First-principles data

Crystal; Symmetry; Functional; Volume [Å³ per atom]
Au2TiAl; P4/mmm; GGA-PBEsol; 16.2